migration of the N atom deeper into Ru at its (10-10) surface, N coverage 1.4 × 10¹⁴ cm⁻², on-surface → subsurface (to 2.15 Å depth), lowest-energy site for each by RPBE on rescaled rev-vdW-DF2 geometries => overall energy barrier without zero-point correction 1.69 eV
breaking of the Si-N bond by F⁻(aq) in silicon nitride modeled as the cluster Si(NH2)2F-NHSiH3, 2 additional explicit H₂O, etchant at 1 mol L⁻¹, associative reaction path by ωB97M-V/SMD//B3LYP-D4 (remark: this method missed its lab check) => reactant-complex free energy at 25 °C, referenced to the free reactants 24.4 kJ mol⁻¹, Gibbs energy of activation for TS1 measured from the separated reactants (Si-O formation and H transfer, 25 °C) 71.4 kJ mol⁻¹, G_rel of the 1st intermediate (adduct, T = 25 °C, referenced to separated reactants) 38.0 kJ mol⁻¹, G(TS2, 2 H transfers) − G(separated reactants) at 25 °C 48.6 kJ mol⁻¹, Gibbs free energy of the second intermediate (adduct) relative to the separated reactants at 25 °C -10.3 kJ mol⁻¹, Gibbs energy ΔG of transition state 3 (silicon–fluorine bond formation) at 25 °C with respect to the reactants at infinite separation 52.9 kJ mol⁻¹
gas-phase reaction NH2CH2CH2NH2 → CH2CHNH2 + NH3 by CCSD(T)//PBE0-D3(BJ) (remark: not checked against measurements) => 298 K enthalpy of reaction 30.0 kJ mol⁻¹
MnP-type NiSi (Pnma), Ge on Si's site next to a vacancy of Si, in the lowest form on its migration path by RPBE (remark: a rival form or path lies close; not checked against measurements) => minimum principal component of the elastic dipole tensor (positive = expansive) -5.9 eV, middle principal value of the elastic dipole tensor Pij (positive = expands the crystal) -2.9 eV, largest eigenvalue of the defect force-dipole tensor (positive when the defect expands the lattice) 2.9 eV
SiH4 on unpassivated amorphous InGaZnO4, coverage 0.86 per nm², reacted: split into SiH3 (on O) and H (on Ga), 1 Si-H bond opened by HSE06-D3//r2SCAN+rVV10 (remark: not checked against measurements; one small patch, and a learned potential made the glass; other products may be lower) => reactive adsorption energy E_ads vs. gas-phase adsorbate (more negative = stronger binding) -2.14 eV
surface reaction SiOCH3* → CH3O* + Si* on the Si-terminated NbSi2(10-12) surface by harmonic transition-state theory on rev-vdW-DF2 (remark: this method missed its lab check on barriers) => log10 kf(200 °C) in s⁻¹ 2.5, log10 kf(300 °C) in s⁻¹ 4.1, log10 kf(400 °C) in s⁻¹ 5.2, log10 of the backward rate constant in site⁻¹ s⁻¹ at 300 °C and unit coverages 4.1
the reaction CH2CCHC* → CH2C* + CHC* on Si-terminated PtSi(011) (axes b < a < c) by harmonic transition-state theory on rev-vdW-DF2 (remark: this method missed its lab check on barriers; the surface itself rearranges) => log10 of the backward rate constant in site⁻¹ s⁻¹ at 300 °C and unit coverages 5.6
Cd1 Hg2 (I4/mmm), geometry optimized at the r²SCAN level by PBEsol + Boltzmann transport with a constant relaxation time (remark: the same calculation in r2SCAN missed its lab check on Hall coefficients for a constant mean free path; the lattice has imaginary phonons at 295 K in one or more functionals; the mean Hall coefficient's sign depends on the scattering that is assumed) => ordinary low-field Hall coefficient RH for B ∥ a at 295 K (negative for electrons) -0.443 ×10⁻¹⁰ m³/C, 295 K low-field ordinary Hall coefficient (B along c, electrons negative, holes positive) 0.028 ×10⁻¹⁰ m³/C, direction-averaged initial slope dρ_H/dB of the ordinary Hall resistivity at 295 K (negative if electron-like) -0.286 ×10⁻¹⁰ m³/C
the reaction Mo(NH2)Cl3* + H* → Mo(NH2)Cl2* + HCl* on Mo/N-terminated β-Mo2N(001) by harmonic transition-state theory on r2SCAN+rVV10//rev-vdW-DF2 (remark: the same calculation in rev-vdW-DF2 missed its lab check on barriers; may include the slab's own magnetism; the program warned about an electronic state; only an estimate, as no saddle converged) => log10(kf/s⁻¹) at 200 °C, per site at unit coverages -15.8, log10(kf/s⁻¹) at 300 °C, per site at unit coverages -10.6, log10(kf/s⁻¹) at 400 °C, per site at unit coverages -7.0, log10 of the backward rate constant in site⁻¹ s⁻¹ at 300 °C and unit coverages 9.6
a-HfO2 (6.7 OH/nm²), reaction [C2H2N3]* + Hf(NMe2)4 → NMe2* + [C2H2N3]Hf(NMe2)3* (Hf(NMe2)4 = tetrakis(dimethylamido)hafnium) at a full inhibitor layer of 1,2,4-triazole (bound by triazole + OH* → C2H2N3* + H2O; 4.2 per nm²), 1.19 nm² surface unit cell by r2SCAN+rVV10 (remark: an unconfirmed saddle; one patch of a glass that a learned potential made) => minimum reacting Hf-N separation at the transition state among 4 2.32 Å, longest reacting Hf–N bond distance in the transition-state structure, of 4 4.42 Å
Mo (molybdenum) (Im-3m), step running along [01-1] that results from misorientation towards (111) on the (211) surface, non-reconstructed (322) vicinal slab, 1 ML step height, 9.0 Å terrace width by DFT (PBEsol) (remark: the same calculation in r2SCAN+rVV10 missed its lab check; depends on the convention for the terraces' area, here their perpendicular projection) => ledge formation energy per edge repeat unit 345 meV, formation energy per unit length of step edge 78.0 meV/Å
Si4O5N2/Si(001) stack, O atom (bonded to 2 Si at 1.64 Å with an angle of 176°; 1.0 Å from the defect's centre; 1.0 Å into the Si from the interface) at a Si vacancy (charge -2; 0.6 Å into the Si from the interface) in a stack by PBEsol ΔSCF on HSE06 geometries (remark: atoms' shifts narrowly missed their lab check; one small model of the interface; atoms move off their sites; includes this model's interface dipole) => O 1s binding energy shift relative to the average inside the defect-free amorphous Si4O5N2 -1.85 eV, initial-state term of the O 1s XPS chemical shift, measured from the mean peak position within the amorphous Si4O5N2 layer of the model without the defect -0.71 eV, final-state contribution to the O 1s core-level shift relative to the mean line inside defect-free amorphous Si4O5N2 -1.14 eV
zinc-blende GaSb (F-43m), Mo on Ga's site by DD-RSH-CAM (remark: an unsure finite-size correction) => no-phonon line energy for hole trapping by the defect in charge state -1 0.68 eV, relaxation energy E_rel (hole capture, initial charge -1) 0.14 eV, mean phonon energy ħω for hole capture at q = -1 18 meV, Huang–Rhys factor (lower bound) for hole capture in the -1 charge state 7.6, classical energy barrier for hole capture by multiphonon emission at charge -1 0.52 eV, emission peak energy for radiative hole capture in charge state -1 0.54 eV
carbon at the (001) twist boundary (Σ5) of fcc rhodium, interstitial site, solute coverage 2.77 atoms/nm² by PBEsol + Landauer transport (remark: the same calculation in r2SCAN missed its lab check on pure metals' clean boundaries; may not be converged) => excess specific resistance relative to the clean boundary 0.049 fΩ m², area-specific resistance 0.471 fΩ m², mean probability of electron backscattering at the interface 52.6 %, Landauer conductance divided by cross-sectional area 1.118 ×10¹⁵ S/m²
non-crystalline Si3N4 with 4.3 surface NH2 and 4.3 surface NH per square nanometer, reaction NH2* + HCOOH → O2CH* + NH3, lateral cell area 1.16 nm², under 10 Pa of gas by transition-state theory on rev-vdW-DF2//r2SCAN+rVV10 (remark: this method missed its lab check on sticking probabilities; its edge-sharing tetrahedra may be unusually reactive; one patch of a glass that a learned potential made; the slab has a lower form) => Arrhenius activation energy for reaction from the adsorbed state (250 °C) 0.94 eV, log10 of the forward rate constant from the adsorbed state (s⁻¹) at 250 °C 4.5, log10 of the rate constant of the reverse reaction in s⁻¹ at 250 °C 5.4, log10 of the reactive sticking coefficient at 250 °C -4.5
Cl_O in amorphous In-Ga oxide (In:Ga = 1:1), EF at the CBM, chemical potentials referenced to ½Cl2 and ½O2 by HSE06 hybrid DFT (remark: a learned potential made the glass; not checked against measurements) => standard deviation of the defect formation energy across sites (q = +1) 0.25 eV
α-cristobalite SiO2(101) with 2.4 OSiMe3 and 2.4 OH per nm², band of the symmetric C-H stretch of CH3 bonded to Si (12 modes per cell), 1.6 nm² cell by r2SCAN+rVV10 (remark: such values missed their lab check in r2SCAN+rVV10; one of several forms of this termination) => intensity-weighted mean harmonic frequency 3019 cm⁻¹, Morse-corrected vibrational frequency 2892 cm⁻¹, ν̃_harm with H replaced by ²H 2170 cm⁻¹
polar orthorhombic Hf0.5Zr0.5O2 (space group 29) with cation-site Y at 6.25% and compensating O vacancies on 1.56% of the O sublattice, biaxially strained (+2%) (001) film, one Hf15Zr15Y2O63 special quasi-random supercell, monodomain state, direction 1 the long axis and direction 3 the polar axis, with P measured from fluorite by r2SCAN+rVV10 (remark: not checked against measurements) => effective piezoelectric coefficient d33,f of a clamped film along the film normal -5.80 pm/V
cubic yttria (Ia-3), N in an interstitial position (N_i), chemical potentials referenced to the elemental phases by r2SCAN with HSE06 band edges (remark: a lower state may be missing; not checked against measurements) => midgap formation energy 3.80 eV, energetically most favorable charge state, Fermi level halfway between VBM and CBM 0.00 e
pair of neutral Li and Na atoms in vacuum, lowest electronic state found, classical scattering, repulsive part of the potential, vs. center-of-mass energy by scalar-relativistic CCSD(T) (remark: not checked against measurements) => diffusion cross-section Q⁽¹⁾ at E = 100 eV 1.23 Å², diffusion cross-section Q⁽¹⁾ at E = 300 eV 0.536 Å², diffusion cross-section Q⁽¹⁾ at E = 1000 eV 0.167 Å², diffusion cross-section Q⁽¹⁾ at E = 3000 eV 0.0506 Å²
product complex (PC) of MoOF4(g) + Si(CH3)(OSiH3)3(g) → MoO(CH3)F3(g) + SiF(OSiH3)3(g), singlet; second reactant: a molecular model of a methyl; surface modeled: a low-k organosilicate by ωB97M-V//ωB97X-D3(BJ) (remark: not checked against measurements) => H_rel (298 K, separated reactants as zero) -68.3 kJ mol⁻¹
W-decorated Σ5 (310)[001] symmetric tilt GB in face-centred cubic Ir, sitting substitutionally on Ir positions, solute excess counted as 4.28 solute atoms per nm² by LAK + Landauer transport (remark: the same calculation in r2SCAN missed its lab check on pure metals' clean boundaries; may not be converged) => excess specific resistance relative to the clean boundary 0.193 fΩ m², area-specific resistance 1.01 fΩ m², mean probability of electron backscattering at the interface 67.1 %, Landauer conductance divided by cross-sectional area 0.6629 ×10¹⁵ S/m²
hydroxylated monoclinic ZrO2(-111), with 4.5 bridging OH per nm², carrying the product of O-H* + RuO4 → O-RuO3(OH)*, reaction RuO3(OH)* + H2 → RuHO3* + H2O, 1.33 nm² cell by rev-vdW-DF2//r2SCAN+rVV10 (remark: not checked against measurements) => ΔE‡ (from the adsorbed state) 1.05 eV, transition-state energy relative to the separated reactants 0.98 eV, reaction energy from the separated reactants to the adsorbed products 0.15 eV, overall reaction energy, separated reactants to separated products 0.93 eV, ΔEr for non-interacting reactants going to non-interacting products, with the surface annealed 0.36 eV, energy required to desorb the gaseous product 0.79 eV
the gas-phase reaction Pd(allyl)2 → Pd(allyl) + allyl by r2SCAN-D4//PBE0-D3(BJ) (remark: not checked against measurements) => bond dissociation enthalpy at 298 K 295.9 kJ mol⁻¹